Calculated properties

crystal, symmetry, case, method, result
NbHf₂TiC₄, Pmm2, using the TiTa₂NbC₄ cell parameters, HSE06, theoretical energy band gap 0.0 eV
AlAuSe₂, Pccm, -, vdW-DF3-opt1, CBM effective mass 0.44 m0